Computed values

r2SCAN with semicore states predicts that an O atom (bonded to 3 In and 1 Zn at 1.99 to 2.31 Å) in a-InGaZnO (In:Ga:Zn = 2:1:1) (defect-free, melt-quenched sample 8) (remark: such values missed their lab check; a learned potential made the glass) has a ¹⁷O quadrupolar coupling constant C_Q of -3.09 MHz.
PBEsol on r2SCAN geometries gives Be on Si's site in TiSi in Pnma (remark: not checked against measurements) a defect formation energy of dissolved Be, chemical potentials fixed by bulk Be and bulk Si of 0.96 eV.
HSE06 + one-dimensional multiphonon theory gives the V_Si–Hᵢ center in β-silicon nitride (N↑ − N↓ equivalent to 1 μB at q = 0 and 0 μB at q = -1) (remark: from an extrapolated curve; near or past the s-wave limit, so it only shows fast capture; such values missed their lab check badly, and real capture can be far faster) a hole-capture cross section of the -1 charge state at 300 K, direct multiphonon process of 2.6e-13 cm², a hole-capture cross section of the -1 charge state at 150 K, direct multiphonon process of 5.1e-13 cm², a hole-capture cross section of the -1 charge state at 450 K, direct multiphonon process of 1.8e-13 cm², a hole trapping coefficient at 300 K via direct multiphonon emission, trap charge state -1 prior to capture of 3e-06 cm³/s and a thermal activation energy of σp near 300 K, hole capture by the defect in charge state -1 of -0.02 eV.
r2SCAN gives a Zn atom (bonded to 4 O; 2.74 Å from the defect) at interstitial H (charge +1; as a hydroxyl; nearest metals In at 2.4 Å, Zn at 2.4 Å, In at 2.7 Å, Zn at 2.7 Å and In at 2.7 Å) in amorphous indium zinc oxide with an atomic In:Zn ratio of 1:1 (remark: such values missed their lab check; a learned potential made the glass) a ⁶⁷Zn NQCC (C_Q) of -19.4 MHz and an asymmetry parameter of the nuclear quadrupole interaction of 0.36.
TASK on r2SCAN geometries predicts that α-Ga2O3 (R-3c) with Ge on 3.12% of the Ga sites (1.3×10²¹ cm⁻³) (periodic array of neutral dopants, at the undoped r2SCAN lattice, no spin-orbit coupling) (remark: not checked against measurements) has a rigid-band Fermi level above the CBM of the pristine host at the same electron density of 1.208 eV and a DOS at the Fermi level in the rigid-band approximation (undoped host, same electron density) of 2e+21 per eV per cm³.
LAK on r2SCAN geometries predicts that an O atom (bonded to 2 In and 1 Zn; to 2 In and 2 Zn without the defect; 2.84 Å from the defect) at an O vacancy holding one H (charge -1; as H on metal; the missing O was bonded to 3 Zn; nearest metals Zn at 1.7 Å, Zn at 1.7 Å, Zn at 2.8 Å, Zn at 3.1 Å and In at 3.1 Å) in amorphous indium zinc oxide with an atomic In:Zn ratio of 1:2 (remark: such values missed their lab check; a learned potential made the glass; it may ionize in a larger cell; metals trap two of the electrons, and in HSE06 such forms are almost never as stable as charge +1; includes a lasting rearrangement of the glass) has a ¹⁷O quadrupolar coupling constant C_Q of 3.36 MHz.
PBEsol on rescaled r2SCAN geometries predicts that a freestanding [110]-oriented nanowire, 2 nm in diameter, of MoSi₂ (molybdenum disilicide) in No. 139 (106 atoms/cell, cell formula Mo₃₆Si₇₀) (remark: functionals differ widely on its moments; its moments gain little, and may vanish with more k-points) has a largest local magnetic moment on any atom of 0.00 μ_B.
rev-vdW-DF2 predicts that the dissociation of adsorbed AlClF₂ into adsorbed AlClF and F on the Al/Ru-terminated RuAl(110) surface (remark: this method missed its lab check; the top lies below the separated reactants or products) has a forward activation barrier from the adsorbed reactant of 0.51 eV and an ETS relative to the gas-phase reactant of -1.51 eV.
HSE06 predicts that the N_O–Y_Zr center in monoclinic zirconia in No. 14 (charge +1, spin 1/2, on the O site with 3 Zr at a mean 2.09 Å, about C1 symmetry, nucleus: Zr with 7 O at 2.07 to 2.32 Å, 3.19 Å from the atom with the most spin) (remark: the isotropic part is numerically unsure by about 3 MHz; the isotropic part lacks core polarization) has an isotropic component of the ⁹¹Zr hyperfine tensor of -13.0 MHz.
HSE06 gives the F_O–V_La center in hexagonal lanthanum oxide (charge -3, spin 1/2, on the O site with 4 La at a mean 2.39 Å, about Cs symmetry, nucleus: La with 7 O at 2.35 to 2.80 Å, 3.76 Å from the atom with the most spin, mean of 2 alike) (remark: hardly checked against measurements for such a metal; the orbital term is left out, and may be large; the isotropic part lacks core polarization) a smallest-magnitude principal value of the ¹³⁹La hyperfine tensor of -4.03 MHz, a ¹³⁹La A-tensor principal component (intermediate in magnitude) of -13.4 MHz and a principal ¹³⁹La hyperfine coupling of largest magnitude of -15.1 MHz.
PBEsol gives interstitial N diffusion along the Σ3 (112)[11̄0] symmetric tilt boundary of CsCl-type IrAl (remark: not checked against measurements) a migration barrier in the easiest direction minus the bulk's, plus the segregation energy of -0.98 eV.
HSE06 predicts that Li on Ga's site next to a vacancy of O in beta-Ga2O3 in C2/m (charge +2, spin 1, on the Ga site with 4 O at a mean 1.84 Å and the O site with 3 Ga at a mean 1.91 Å, about Cs symmetry, nucleus: Ga with 4 O at 1.83 to 1.87 Å, 3.31 Å from the atom with the most spin, mean of 2 alike) (remark: the isotropic part lacks core polarization) has a ⁶⁹Ga isotropic hyperfine coupling of -9.60 MHz and a ⁶⁹Ga anisotropic hyperfine parameter b (A∥ = a + 2b) of 0.28 MHz.
r2SCAN+rVV10 gives Lu-doped wurtzite GaN with Lu on 33.3% of cation sites ((0001) monodomain film, in-plane biaxial strain +2%, a single quasi-random Ga₃₂Lu₁₆N₄₈ configuration) (remark: not checked against measurements) an elastic tensor component C11 of 244 GPa, an elastic tensor component C12 of 120 GPa, an elastic tensor component C13 of 114 GPa, an elastic tensor component C33 of 198 GPa and an elastic tensor component C44 of 81 GPa.
HISS gives H interstitial in an amorphous In-Ti mixed oxide (In:Ti = 5:1 by moles of metal) (18 electron-trapping sites sampled, Fermi level at the CBM) (remark: a learned potential made the glass; not checked against measurements; single trapped electrons weren't searched, and may be lower in hybrids) a percentage of sites favoring the +1 charge state energetically of 100 %.
optB88-vdW//rev-vdW-DF2 gives the reaction Ir(EtCp)(CO)2* → Ir(cyclo[C(CHCH3)CHCHCHCH])(CO)2* + H* on Ir(111) precovered with 5.6 CO per nm² (slab area 1.61 × 10⁻¹⁴ cm² per cell) (remark: the same calculation in rev-vdW-DF2 missed its lab check on clean surfaces' barriers; any barrier to entering the layer is left out) an ETS relative to the gas-phase reactant of -1.87 eV.
PW6B95-D3(BJ)//ωB97X-D3(BJ) gives the gas-phase ligand exchange MoI4 + Zn(C2H5)2 → Mo(C2H5)I3 + Zn(C2H5)I (remark: not checked against measurements) an enthalpy barrier at 298 K with respect to the free reactants on the triplet potential energy surface of -24.6 kJ/mol.
transition-state theory on rev-vdW-DF2//r2SCAN+rVV10 gives the reaction H2S → SH* + H* (dissociative adsorption) on bare InAs(110) (1.57 nm² cell) (remark: r2SCAN+rVV10 missed its lab check on barriers) a log10(rate/s⁻¹) per free site from the gas at 1 Torr, 100 °C of 0.3, a log10(rate/s⁻¹) per free site from the gas at 1 Torr, 200 °C of 0.6, a log10(rate/s⁻¹) per free site from the gas at 1 Torr, 300 °C of 0.8, a log10(rate/s⁻¹) per free site from the gas at 1 Torr, 400 °C of 1.0, a log₁₀ of the first-order rate constant for reaction from the adsorbed state, in s⁻¹, at 100 °C of 2.3 and a log₁₀ of the first-order rate constant for reaction from the adsorbed state, in s⁻¹, at 200 °C of 4.4.
r2SCAN predicts that MoP (molybdenum phosphide) in No. 187 (structure type WC, tensile axis ∥ [0001], other σij = 0) (remark: past the first instability in r2SCAN) has a minimum phonon frequency over q-points commensurate with a small supercell at a tensile strain of 17.5% (excluding acoustic modes at Γ, imaginary given as negative) of -2.63 THz, a minimum phonon frequency over q-points commensurate with a small supercell at a tensile strain of 20% (excluding acoustic modes at Γ, imaginary given as negative) of -3.54 THz and a minimum phonon frequency over q-points commensurate with a small supercell at a tensile strain of 32.5% (excluding acoustic modes at Γ, imaginary given as negative) of -6.91 THz.
DD-RSH-CAM gives interstitial W in rhombohedral BaTiO3 in R3m (remark: the guest may have taken a host atom's site; this charge state isn't settled) a r_min(W–O), charge state q = +6 of 1.81 Å, a r_min(W–O), charge state q = +5 of 1.82 Å, a r_min(W–O), charge state q = +3 of 1.85 Å and a r_min(W–O), charge state q = +2 of 1.85 Å.
r2SCAN gives an O atom (bonded to 4 Zn; 3.40 Å from the defect) at interstitial H (charge -1; as a hydroxyl; nearest metals In at 2.5 Å, Zn at 2.5 Å, Zn at 2.6 Å, Zn at 2.6 Å and Zn at 2.7 Å) in amorphous indium zinc oxide with an atomic In:Zn ratio of 1:3 (remark: not checked against measurements; a learned potential made the glass; it may ionize in a larger cell; metals trap two of the electrons, and in HSE06 such forms are almost never as stable as charge +1; includes a lasting rearrangement of the glass; without the cell's charged background, about 0.2 eV higher per unit of positive charge; with the core hole its sign may differ) an initial-state O 1s core-level binding energy shift relative to the O average in the defect-free film of -0.23 eV and an initial-state O 1s core-level binding energy shift relative to the same atom in the defect-free structure of 0.13 eV.
optB86b-vdW on r2SCAN geometries gives vacancy-mediated migration of K in Ti₂CN in No. 141 (ordered alloy, substitutional on the Ti site, paired with a Ti vacancy) (remark: not checked against measurements; activation energies built on it missed their lab check) a 3D migration barrier of 4.81 eV and an E_saddle,max (solute hops) − E_min (solute–vacancy pair) of 3.03 eV.
G0W0@ωB97X-D3(BJ)//ωB97X-D3(BJ) predicts that gaseous FeCpCl(CO)2 (name: dicarbonylchloro(cyclopentadienyl)iron) (remark: not checked against measurements) has a binding energy of occupied level 19, counted from the highest, with levels of like energy grouped of 22.7 eV, a binding energy of occupied level 20, counted from the highest, with levels of like energy grouped of 23.5 eV, a binding energy of occupied level 21, counted from the highest, with levels of like energy grouped of 28.0 eV and a binding energy of occupied level 22, counted from the highest, with levels of like energy grouped of 35.2 eV.
ωB97M-V/C-PCM//B3LYP-D4 predicts that H₃O⁺-assisted hydrolysis of Si(GeH₃)₃–GeH₃ (a cluster mimicking SiGe) at the Si–Ge bond in water (reactants plus 3 explicit H2O, etchant conc. 1 M, direct non-adduct route) (remark: this method missed its lab check; probably too high, as the hydronium must stay beside the bond) has a ΔG(separated reactants → reactant complex) at 25 °C of 53.9 kJ/mol, a free-energy barrier from the separated reactants at 25 °C for forming Si–O and breaking Si–Ge with 2 H transfers of 214.0 kJ/mol and a product-complex free energy at 25 °C, referenced to the free reactants of 27.7 kJ/mol.
TASK on r2SCAN geometries predicts that Zn-doped SiGe (F-43m, 7.3×10²⁰ cm⁻³, 3.12% of Ge sites substituted) (ordered alloy, neutral dopants in a periodic supercell, undoped r2SCAN lattice parameters, without SOC) (remark: the same calculation in HSE06 missed its lab check) has a computed ΔEg (undoped host, same hole density, jellium background) of 0.035 eV, a hole optical mass in the jellium-doped pure host at equal carrier density of 0.323 m_0 and an unscreened ħω_p (undoped host, same hole concentration in jellium) of 2.50 eV.
LAK with a full core hole on r2SCAN geometries predicts that an O atom (neighbours Ga at 1.89 Å (which has 5 O), Ga at 1.96 Å (6 O), Ga at 1.98 Å (5 O), Ga at 2.04 Å (5 O)) in amorphous gallium zinc oxide with an atomic Ga:Zn ratio of 5:1 (no defects, quench #8, broadening = 1 eV, energy calibrated to expt. ZnO peak) (remark: such values missed their lab check; a learned potential made the glass) has an O K-edge absorption threshold (taken at a cross-section of 0.25 Mb) of 533.28 eV, a center of gravity of the O K-edge absorption from 528 to 548 eV of 539.46 eV, an O K-edge NEXAFS peak position (1st of 2) of 535.2 eV and a hν at the 2nd of 2 O K-edge absorption maxima of 539.8 eV.
optB88-vdW//rev-vdW-DF2 gives the reaction Ta((CH3)3CN)* → Ta* + (CH3)3CN* on Al-terminated Al3Ta(110) precovered with 17.2 Al per nm² (slab area 1.4 × 10⁻¹⁴ cm² per cell) (remark: this method puts whole depositions too far uphill; the surface itself rearranges; the layer rearranges into a higher form than its reference, and a lower one may exist; an adsorbed state may be short-lived) a reaction energy E_rxn, non-interacting separate adsorbates of 0.41 eV.
HISS gives a B_Ge center in alpha-quartz germanium dioxide (total spin moment of 2 μB in the +1 charge state and 1 μB in the 0 charge state, with a metastable structure in the +1 charge state) (remark: the same atoms are lower as another defect; from an extrapolated curve; such values missed their lab check) an energy released on relaxing charge state +1 from the equilibrium geometry of charge state 0 to its own of 1.38 eV and a Huang–Rhys factor S for relaxation in charge state +1 from the geometry of charge state 0 of 39.
HSE06+rVV10 on r2SCAN+rVV10 geometries predicts that one Ti atom adsorbed on 2% biaxially tensile-strained free-standing pristine monolayer 1H-WSe₂ (remark: the same calculation in r2SCAN+rVV10 missed its lab check; at its deepest site the atom has taken the place of one W, which it pushed off) has a binding energy at the most stable site, relative to the free atom (positive = bound) of 2.91 eV.
r2SCAN with a full core hole gives an O atom (neighbours Ga at 1.88 Å (which has 5 O), Ga at 1.89 Å (5 O), Ga at 1.98 Å (4 O); 2.93 Å from the defect) at an O vacancy (charge 0; the missing O was bonded to 3 Ga; nearest metals Ga at 1.4 Å, Ga at 1.7 Å, Ga at 2.8 Å, Ga at 3.1 Å and Ga at 3.3 Å) in amorphous In-Ga oxide (In:Ga = 1:5) (1 eV broadening, energy scale calibrated to ZnO's measured peak) (remark: such values missed their lab check; a learned potential made the glass; includes a lasting rearrangement of the glass) an O K-edge absorption threshold (taken at a cross-section of 0.25 Mb) of 531.64 eV, a center of gravity of the O K-edge absorption from 528 to 548 eV of 539.25 eV, an O K-edge NEXAFS peak position (1st of 4) of 534.7 eV, a hν at the 2nd of 4 O K-edge absorption maxima of 536.8 eV, an E_peak (O K-edge absorption, peak 3 of 4) of 539.2 eV and an E_peak (O K-edge XAS, peak 4 of 4) of 542.1 eV.
rev-vdW-DF2 gives the band of the bend of OH bonded to two Hf (the 4th highest in wavenumber of 7 such; one mode per cell) at the reacting site after the step O-HfCl3* + H2O → O-HfCl2(OH)* + HCl (earlier: HfCl4 binds at O-H and loses Cl as HCl) on amorphous HfO2 with 6.7 OH per nm² (1.2 nm² cell) (remark: such values missed their lab check in r2SCAN+rVV10; one small patch, and a learned potential made the glass; the product may have lower forms) a harmonic frequency of 799 cm-1.
r2SCAN+rVV10 gives a Cl atom (bonded to Si, and to Al of the surface) of intact adsorbed SiHCl3 on amorphous Al₂O₃ with a surface fluorine density of 7.2 nm⁻² (areal coverage of 0.90 per square nanometer) (remark: one small patch, and a learned potential made the glass; the surface is metastable, as it has a lower form; at best metastable, as a reacted form is lower) a length of the Cl–Si bond of 2.11 Å, a length of the Cl-Al bond to the substrate of 2.59 Å and a Δz above the uppermost heavy atom of the adsorbate-free surface of 0.6 Å.
RPBE gives a single Co adatom on the Ta(110) surface alloy with 25 at.% Mg in the outermost layer (remark: not checked against measurements; functionals disagree on its spin; the added element's arrangement is assumed) an activation energy for adatom hopping along the easiest direction of 1.420 eV and an adatom–surface atom exchange barrier, Eex of 1.097 eV.